Calculated properties

1. tetragonal (P42/nmc) ZrO₂ with N on 1.56% and H on 1.56% of the anion sites, relaxed lattice, Zr₃₂O₆₂NH simulation cell: r2SCAN+rVV10 (remark: not checked against measurements) average high-frequency dielectric constant ε_∞ 5.18
2. 12.5 cat.% Al-doped monoclinic (P21/c) ZrO₂ with charge-compensating vacancies on 3.12% of the oxygen sites and the dopants filling consecutive cation planes perpendicular to the c axis of the polar phase, relaxed lattice, Zr₂₈Al₄O₆₂ simulation cell: HSE06 hybrid DFT (remark: not checked against measurements; the monoclinic phase is strongly distorted) average high-frequency dielectric constant ε_∞ 4.29
3. ZrO₂:Ba,W (3.12 and 3.12 cat%, respectively) in the monoclinic P21/c phase, cell and ions relaxed to zero stress, single Zr₃₀BaWO₆₄ SQS cell: GGA-PBEsol (remark: not checked against measurements) average high-frequency dielectric constant ε_∞ 5.41
4. tetragonal (P42/nmc) ZrO₂ co-doped with 6.25 at.% Ca and 12.5 at.% Nb (cation basis), cell and ions relaxed to zero stress, single Zr₂₆Nb₄Ca₂O₆₄ SQS cell: r2SCAN+rVV10 (remark: not checked against measurements; the cell is held, and may deform if free) average high-frequency dielectric constant ε_∞ 5.14
5. polar Pca2₁ phase of ZrO₂ with 6.25 cat.% Sr and 12.5 cat.% Ta, cell and ions relaxed to zero stress, single Zr₂₆Ta₄Sr₂O₆₄ SQS cell: r2SCAN meta-GGA (remark: not checked against measurements) average high-frequency dielectric constant ε_∞ 5.02
6. Y,H-codoped monoclinic HfO₂ (P21/c) with Y on 6.25% of cation sites and H on 3.12% of anion sites, cell and ions relaxed to zero stress, single Hf₃₀Y₂O₆₂H₂ SQS cell: DFT-LDA (remark: not checked against measurements) average high-frequency dielectric constant ε_∞ 4.94
7. P21/c Hf₀.₇₅Zr₀.₂₅O₂ with 6.25% of the cations replaced by Ti, cell and ions relaxed to zero stress, single Hf₂₃Zr₇Ti₂O₆₄ SQS cell: HSE06 hybrid DFT (remark: not checked against measurements) average high-frequency dielectric constant ε_∞ 4.41
8. Hf₀.₅Zr₀.₅O₂ in the polar orthorhombic (Pca2₁) phase with anion-site C (3.12%) and compensating vacancies on 3.12% of the O sites, cell and ions relaxed to zero stress, single Hf₁₆Zr₁₆C₂O₆₀ SQS cell: r2SCAN meta-GGA (remark: not checked against measurements) average high-frequency dielectric constant ε_∞ 5.12